First-principles data

monoclinic HfO<sub>6</sub>PtSr<sub>2</sub> in C2/m / r2SCAN+SOC / r2SCAN+SOC band gap 2.11 eV
Li2SrCaBi2 in P-3m1 / r2SCAN+SOC / r2SCAN+SOC band gap 0.15 eV
triclinic Ca<sub>6</sub>H<sub>2</sub>O<sub>13</sub>Si<sub>3</sub> in P-1 / r2SCAN+SOC / r2SCAN+SOC band gap 5.27 eV
triclinic C<sub>12</sub>H<sub>12</sub>N<sub>2</sub>O<sub>3</sub>S in P-1 / r2SCAN+SOC / r2SCAN+SOC band gap 1.55 eV
ScHBrCl in P63mc / r2SCAN+SOC / r2SCAN+SOC band gap 3.06 eV
trigonal Mo<sub>3</sub>S<sub>4</sub>Se<sub>4</sub>W in P3m1 / r2SCAN+SOC / r2SCAN+SOC band gap 0.60 eV
cubic Cs<sub>3</sub>FTe in Pm-3m / r2SCAN+SOC / r2SCAN+SOC band gap 2.58 eV
RhPBr2 in P3m1 / r2SCAN+SOC / r2SCAN+SOC band gap 1.08 eV